Q: What does HSE06 give for nickel replacing zirconium in monoclinic ZrO2 (charge +2, spin 1, about C1 symmetry, nucleus: O with 3 Zr at 2.15 to 2.23 Å, 2.57 Å from the atom with the most spin) (remark: a lower, rearranged state exists)?
A: The net p spin on the atom (in its PAW sphere) is 0.652 electrons.

Task: estimate the r²SCAN result for single layer PbGeS2 of SnS type (upper: Ge and S, lower: Pb and S) (in a form with the polar displacement turned along the zigzag axis, on the polar form's lattice) (remark: not checked against measurements).
Answer: energy relative to the polar form 263.29 meV per 4-atom cell

Task: estimate the HSE06 ΔSCF result for a C atom (bonded to 1 H at 1.09 Å and 3 Si at 1.86 to 1.90 Å; bonded to the added H; 2.2 Å into the 4H-SiC from the interface) at a Si vacancy with added 2 H (charge 0; 2.1 Å into the 4H-SiC from the interface) in a stack of SiO2/4H-SiC(11-20) interface (remark: atoms' shifts narrowly missed their lab check; one small model of the interface).
Answer: core-level C 1s binding-energy shift (relative to the same atom without the defect) -0.06 eV

Task: estimate the r²SCAN+rVV10 result for the reaction Si-CH3 + HBr → Si-Br + CH4 of one molecule with one Si-CH3 bond in amorphous organosilicate dielectric (SiCOH) averaging 0.33 methyl groups per silicon atom (simulated as Si30C10O55H30) (at one 1.84 Å bond picked for a low transition state, with the attacked Si bonded to 3 O and 1 C, and the leaving C to 3 H and 1 Si at angles of 111°, 111° and 111° to the bond, at the transition state) (remark: the glass is a bond-switching model).
Answer: imaginary wavenumber with the rest of the glass held still 181 cm-1, distance from the attacked Si to the leaving C 2.31 Å, distance from the attacked Si to the molecule's Br 3.01 Å, distance from the molecule's Br to the transferred H 2.15 Å and distance from the leaving C to the transferred H 1.18 Å

Task: estimate the r²SCAN on r²SCAN+rVV10 geometries result for the reaction Si-O + NH3 → Si-NH2 + H-O of one molecule with one Si-O bond in amorphous HfSiO4 (at one 1.59 Å bond picked for a low transition state, with the attacked Si bonded to 4 O, and the leaving O to 1 Si and 1 Hf at an angle of 117° to the bond) (remark: barely checked against measurements; a learned potential made the glass; other bonds change too; probably about 0.2 eV too low, to judge by coupled cluster on molecules; the search is unsure in glasses with a metal; includes the molecule's move from another atom, where it may react more easily; the attacked bond doesn't fully break).
Answer: activation barrier (from the molecule's lowest state beside the bond) 1.68 eV

Task: estimate the harmonic transition-state theory on optB88-vdW//rev-vdW-DF2 result for the step RuOF4* + Si* → RuOF3* + SiF* on Ru(0001) with a preadsorbed Si coverage of 11.8 nm⁻² (1.02 nm² cell) (remark: the same calculation in rev-vdW-DF2 missed its lab check on clean surfaces' barriers; the surface itself rearranges; an adsorbed state may be short-lived; it may split as it lands; the layer has a lower arrangement that the search missed; the barrier may be too high, as the path starts above the reactants' lowest state; the layer rearranges into a higher form than its reference, and a lower one may exist; only an estimate, as no saddle converged; may be too fast, as any rise to the separated fragments isn't counted).
Answer: log10 of the forward rate constant in s⁻¹ (200 °C, per site at unit coverages) -3.7, log10 of the forward rate constant in s⁻¹ (300 °C, per site at unit coverages) -0.8 and log10 of the forward rate constant in s⁻¹ (400 °C, per site at unit coverages) 1.2

Task: estimate the PBEsol ΔSCF on r²SCAN+rVV10 geometries result for a Ni atom (in H3N2Ni; bonded to 2 N, and to 2 O of the surface) of the adsorbed product of the step O-Ni(acac)* + N2H4 → O-Ni(NHNH2)* + Hacac (earlier: Ni(acac)2 binds at O-H and loses acac as Hacac) on (101)-oriented α-cristobalite SiO2 with a single-silanol surface concentration of 4.9 × 10¹⁴ cm⁻² (coverage 0.61 per nm²) (remark: its lab check passed, but had no case like this; its calibration, in a metal, may not carry over; the product may have lower forms; less sure, as electrons probably drifted into a level that the hole pulls down; functionals disagree widely; less sure for a transition metal in a compound).
Answer: core-level Ni 2p3/2 binding energy (from the vacuum level of the adsorbate-free surface, calibrated to one measured line) 859.83 eV

Q: What does r²SCAN+rVV10//rev-vdW-DF2 give for CH4 on Al/Rh-terminated RhAl(110) with 7.9 preadsorbed CH3 per nm² (1.01 nm² cell) (remark: the same calculation in rev-vdW-DF2 missed its lab check on clean surfaces)?
A: The adsorption energy (negative if bound) is -0.13 eV and the change in adsorption energy from the clean surface (positive if weaker) is 0.01 eV.

Q: What does PBE0-D3(BJ)/SMD//B3LYP-D4 give for OH⁻ cleavage of the Si–H bond of SiH(NH2)2–H in water, a hydrogen-rich nitride or polysilazane cluster model (3 further explicit waters, etchant at 1 mol/L, associative path) (remark: this method missed its lab check; the change with temperature is unreliable)?
A: The log10 of the Eyring rate per bond in s⁻¹ (80 °C, 1 mol/L of etchant) is 2.9.

Q: What does r²SCAN give for B on the Si site near the interface of Si4O5N2 on Si(001) (3.5 Å into the Si from interface 1) (remark: one site in one model; shallow levels aren't counted)?
A: The stable charge across the gap of Si is -1 e.

Task: estimate the r²SCAN result for V interstitial in a-W36Si14N50 (relaxed from the largest voids, mean over sites) (remark: a learned potential made the glass).
Answer: Bader charge of V (at rest) 1.46 e, Bader volume of V (at rest) 10.5 Å³, magnetic moment of V (at rest) 1.40 μB and distance from V to its nearest atom (at rest) 1.97 Å

Task: estimate the r²SCAN result for interstitial zinc in cubic BN (in the lowest form on its migration path) (remark: not checked against measurements).
Answer: relaxation volume (charge 0) 20.9 Å³

Task: estimate the r²SCAN-D4/SMD//B3LYP-D4 result for Si-Si scission by OH⁻(aq) (Si model cluster: SiF3-SiH2F) (3 further explicit waters, etchant at 1 mol/L, associative path) (remark: this method missed its lab check; no saddle was found, so a constrained structure stands in for it).
Answer: Gibbs energy of the first transition state relative to the separated reactants (Si-O forms, 25 °C) 28.0 kJ/mol

Task: estimate the r²SCAN molecular dynamics result for the recoil ejection of Al from the surface of initially bare Al(111), then modified (added O: 3.6 per nm²) (kick along the outward normal to the Al atom, which has 6 Al-Al and 2 Al-O bonds to the surface and lies 0.61 Å below the highest atom, 0.83 nm² cell at 0 K, one trajectory after a recoil of 6.779 eV).
Answer: rise of the Al (at 7.82 fs) 0.54 Å, rise of the Al (at 15.87 fs) 1.08 Å, rise of the Al (at 22.83 fs) 1.52 Å, rise of the Al (at 31.91 fs) 2.06 Å, rise of the Al (at 42.25 fs) 2.59 Å and rise of the Al (at 52.24 fs) 3.03 Å

Q: What does r²SCAN with HSE06 band edges give for iodine replacing phosphorus in tetragonal ordered In0.5Al0.5P [P-4m2]?
A: The highest stable charge is 2 e and the lowest stable charge is 0.00 e.

Q: What does HSE06 on r²SCAN geometries give for an O atom (bonded to 2 In and 1 Ga; 2.84 Å from the defect) at an O vacancy holding one H (charge +1; as H on metal; the missing O was bonded to 2 In and 2 Ga; nearest metals Ga at 1.8 Å, Ga at 2.6 Å, In at 2.7 Å, Ga at 3.5 Å and Ga at 3.5 Å) in amorphous oxide of In and Ga in the atomic ratio 2:1 (remark: such values missed their lab check; a learned potential made the glass; includes a lasting rearrangement of the glass)?
A: The quadrupole coupling C_Q of ¹⁷O is 6.10 MHz.